First-principles data

## Al2B3N5 (Imm2)
PBEsol results
VRH shear modulus G: 195.2 GPa
Young's modulus E in the Hill approximation: 477.3 GPa
Hill-averaged Poisson ratio: 0.223
empirically estimated Vickers hardness: 29.47 GPa
longitudinal sound velocity v_l (polycrystalline): 12.62 km/s